Simulation summary

compound & space group & method & total magnetic moment per atom [μ_B/atom] \\
\hline
PtRb$_6$Ge$_2$O$_2$S$_6$ & P$\bar{1}$ & r²SCAN & 0.00 \\
Ca3As2O6 & R-3 & r²SCAN & 0.00 \\